{"compound": "WMo2ReS8", "space_group": "Pmm2", "method": "GFN1-xTB (tight binding)", "remark": "doubtful: it relaxed to a cell whose proportions differ from the given one's by over 8%", "electronic density of states near the Fermi level (within about 0.4 eV) [states/eV per atom]": 0.216}